r²SCAN+rVV10 run on Eu2Br5 (P21/m) (remark: the magnetic order is undecided) finished: largest site-resolved magnetic moment = 6.53 Bohr magnetons, magnetization = 0.69 T, unsigned degree of spin polarisation at E_F = 100 %, min(E_non-FM) − E_FM = 1 meV per magnetic atom